Computed values

formula	symmetry	system	functional	remark	defect formation energy [eV]
tetragonal Ti2SiAs3	P-4m2	V_As× (8-fold site), pure-element reservoirs, 48-atom supercell	HSE06	doubtful: it includes the strain energy of another functional's geometry	1.70